Task: estimate the DFT (PBE) result for cubic boron arsenide (F-43m, cubic) (+1% biaxial strain in the (001) plane, other dimensions held).
Answer: low-frequency dielectric constant 10.0

Task: estimate the PET-OMat-S (machine-learned potential) result for Ba3Mo2O7 (I4/mmm, tetragonal).
Answer: C44 48.40 GPa